DFT results

crystal; space group; system; method; result
Ba4ClSbTe2; I4/mmm; -; r2SCAN+D3(BJ)-ATM; calculated VBM–CBM gap 0.9 eV
GaTeY2; Cmcm; (001) slab, 8.2 Å slab; PET-OMat-S (machine-learned potential); surface energy γ 0.9 J m⁻²
Nb3MoCN2; Immm; -; PET-MAD-S 1.6 (machine-learned potential); minimum optical phonon frequency ω_min at the Γ point (imaginary modes negative) -56.66 cm^-1
Ba2GeMg2Pb; Imma; -; hybrid DFT (HSE06); "D(E) averaged from about 0.4 eV below to about 0.4 eV above EF 0.096 states/eV per atom; mixing enthalpy with respect to P4/nmm BaMgPb and P4/nmm BaMgGe 15.92 meV per atom"